First-principles data

Q: What does DFT-HSE06 give for monoclinic (C₄N₄S₄Cl₂)(PF₆) (space group C2/c)?
A: The calculated least direct gap is 0.96 eV.

Task: estimate the GW (G₀W₀@r2SCAN) result for tetragonal BaSrCu₂S₂F₂ (space group P4mm).
Answer: calculated least direct gap 3.18 eV, calculated band gap with spin-orbit coupling 3.17 eV and calculated least direct gap with spin-orbit coupling 3.17 eV